Calculations on Fe4Si3Ge (Im-3m) with SCAN yield an energy relative to the composition-weighted average of FeSi and FeGe in their Pm-3m forms of 31.87 meV/atom.